Simulation summary

crystal & system & functional & remark & result \\
\hline
a-In-Zn-O (cation ratio In:Zn = 1:2) & O atom (neighbours Zn at 1.92 Å (which has 4 O), Zn at 1.98 Å (5 O), In at 2.07 Å (6 O)), pristine, quenched model 3, 1 eV broadening, energies calibrated against the measured ZnO peak & r²SCAN with a full core hole & such values missed their lab check; a learned potential made the glass & oxygen K-edge photoabsorption onset (defined by σ reaching 0.25 Mb) 531.65 eV; absorption-weighted mean photon energy ⟨E⟩ at the O K edge from 528 to 548 eV 538.46 eV; O K-edge XANES peak energy (peak 1 of 3) 533.5 eV; O K-edge absorption peak energy (2nd of 3 peaks) 538.8 eV; oxygen K-edge NEXAFS peak position (3rd peak out of 3) 544.3 eV \\
a-Ga-Zn-O (cation ratio Ga:Zn = 1:5) & O atom (neighbours Zn at 1.90 Å (which has 4 O), Zn at 1.94 Å (3 O), Zn at 2.01 Å (4 O), Zn at 2.06 Å (3 O); 2.82 Å from the defect) at an O vacancy (charge 0; the missing O was bonded to 4 Zn; nearest metals Zn at 1.5 Å, Zn at 1.7 Å, Zn at 2.0 Å, Zn at 2.1 Å and Zn at 2.8 Å), broadened by 1 eV, energy scale aligned to the experimental peak of ZnO & r²SCAN with a full core hole & such values missed their lab check; a learned potential made the glass & oxygen K-edge photoabsorption onset (defined by σ reaching 0.25 Mb) 531.62 eV; absorption-weighted mean photon energy ⟨E⟩ at the O K edge from 528 to 548 eV 538.63 eV; O K-edge XANES peak energy (peak 1 of 3) 536.3 eV; O K-edge absorption peak energy (2nd of 3 peaks) 543.3 eV; oxygen K-edge NEXAFS peak position (3rd peak out of 3) 545.5 eV \\
amorphous InGaZnO_x (In/Ga/Zn molar ratio 3/1/1) & O atom (neighbours In at 2.01 Å (which has 4 O), In at 2.14 Å (5 O), In at 2.24 Å (6 O); 2.52 Å from the defect) at an O vacancy (charge 0; the missing O was bonded to 2 In and 1 Ga; nearest metals In at 1.6 Å, Ga at 1.7 Å, In at 2.2 Å, In at 3.1 Å and Zn at 3.5 Å), broadened by 1 eV, energy scale aligned to the experimental peak of ZnO & r²SCAN with half a core hole & such values missed their lab check; a learned potential made the glass & oxygen K-edge photoabsorption onset (defined by σ reaching 0.25 Mb) 530.76 eV; absorption-weighted mean photon energy ⟨E⟩ at the O K edge from 528 to 548 eV 538.14 eV; O K-edge XANES peak energy (peak 1 of 4) 533.9 eV; O K-edge absorption peak energy (2nd of 4 peaks) 537.4 eV; oxygen K-edge NEXAFS peak position (3rd peak out of 4) 539.4 eV; location of the 4th of 4 maxima in the O K-edge absorption cross-section 546.4 eV \\
amorphous In-Ga-Zn oxide (In:Ga:Zn = 3:2:1) & O atom (neighbours In at 2.15 Å (which has 6 O), In at 2.19 Å (6 O), In at 2.24 Å (6 O), In at 2.56 Å (6 O)), defect-free, quenched sample 3, 1 eV broadening, energy scale calibrated to ZnO's measured peak & r²SCAN with a full core hole & such values missed their lab check; a learned potential made the glass & oxygen K-edge photoabsorption onset (defined by σ reaching 0.25 Mb) 531.16 eV; absorption-weighted mean photon energy ⟨E⟩ at the O K edge from 528 to 548 eV 538.04 eV; O K-edge XANES peak energy (peak 1 of 2) 532.9 eV; O K-edge absorption peak energy (2nd of 2 peaks) 537.9 eV \\
a-In-Ga-O (cation ratio In:Ga = 1:2) & O atom (of a hydroxyl; neighbours In at 2.13 Å (which has 6 O), In at 2.19 Å (5 O), In at 2.30 Å (6 O); H at 1.000 Å; 1.0 Å from the defect) at interstitial H (charge +1; as a hydroxyl; nearest metals Ga at 2.5 Å, In at 2.6 Å, In at 2.6 Å, In at 2.9 Å and In at 2.9 Å), broadened by 1 eV, energy scale aligned to the experimental peak of ZnO & r²SCAN with a full core hole & such values missed their lab check; a learned potential made the glass; includes a lasting rearrangement of the glass & oxygen K-edge photoabsorption onset (defined by σ reaching 0.25 Mb) 533.15 eV; absorption-weighted mean photon energy ⟨E⟩ at the O K edge from 528 to 548 eV 539.69 eV; O K-edge XANES peak energy (peak 1 of 3) 534.3 eV; O K-edge absorption peak energy (2nd of 3 peaks) 539.5 eV; oxygen K-edge NEXAFS peak position (3rd peak out of 3) 544.3 eV \\
amorphous InGaZnO_x (In/Ga/Zn molar ratio 2/1/2) & O atom (neighbours Ga at 1.82 Å (which has 4 O), Zn at 2.01 Å (4 O), In at 2.28 Å (5 O), In at 2.46 Å (6 O); 3.28 Å from the defect) at an O vacancy (charge +2; the missing O was bonded to 3 In; nearest metals In at 2.3 Å, In at 2.4 Å, In at 2.5 Å, Zn at 3.2 Å and In at 3.4 Å), broadened by 1 eV, energy scale aligned to the experimental peak of ZnO & LAK with a full core hole on r²SCAN geometries & such values missed their lab check; a learned potential made the glass; includes a lasting rearrangement of the glass & oxygen K-edge photoabsorption onset (defined by σ reaching 0.25 Mb) 531.95 eV; absorption-weighted mean photon energy ⟨E⟩ at the O K edge from 528 to 548 eV 538.27 eV; O K-edge XANES peak energy (peak 1 of 2) 534.6 eV; O K-edge absorption peak energy (2nd of 2 peaks) 538.7 eV \\
amorphous InGaZnO_x (In/Ga/Zn molar ratio 2/1/3) & O atom (neighbours Zn at 2.06 Å (which has 4 O), Zn at 2.13 Å (5 O), In at 2.14 Å (5 O), In at 2.16 Å (6 O)), pristine, quenched model 4, 1 eV broadening, energies calibrated against the measured ZnO peak & r²SCAN with half a core hole & such values missed their lab check; a learned potential made the glass & oxygen K-edge photoabsorption onset (defined by σ reaching 0.25 Mb) 530.96 eV; absorption-weighted mean photon energy ⟨E⟩ at the O K edge from 528 to 548 eV 538.46 eV; O K-edge XANES peak energy (peak 1 of 4) 533.1 eV; O K-edge absorption peak energy (2nd of 4 peaks) 537.9 eV; oxygen K-edge NEXAFS peak position (3rd peak out of 4) 540.0 eV; location of the 4th of 4 maxima in the O K-edge absorption cross-section 543.2 eV \\
amorphous In-Zn oxide (In:Zn = 5:1) & O atom (neighbours In at 2.05 Å (which has 5 O), In at 2.06 Å (5 O), In at 2.13 Å (6 O)), defect-free, quenched sample 3, 1 eV broadening, energy scale calibrated to ZnO's measured peak & LAK with a full core hole on r²SCAN geometries & such values missed their lab check; a learned potential made the glass & oxygen K-edge photoabsorption onset (defined by σ reaching 0.25 Mb) 530.96 eV; absorption-weighted mean photon energy ⟨E⟩ at the O K edge from 528 to 548 eV 538.60 eV; O K-edge XANES peak energy (peak 1 of 3) 533.1 eV; O K-edge absorption peak energy (2nd of 3 peaks) 534.9 eV; oxygen K-edge NEXAFS peak position (3rd peak out of 3) 545.8 eV \\